DFT results

According to r²SCAN ΔSCF on HSE06 geometries, a Si atom (bonded to 1 O at 1.66 Å and 3 Si at 2.34 to 2.38 Å; 0.8 Å into the Si from the interface) in a stack of SiO2 on Si(001) under 1.5% biaxial compression (remark: atoms' shifts narrowly missed their lab check; one small model of the interface; the frozen core made Si's shifts 12% too large in test molecules) has a core-level Si 2p binding-energy shift (relative to the mean line inside the Si) of 0.97 eV.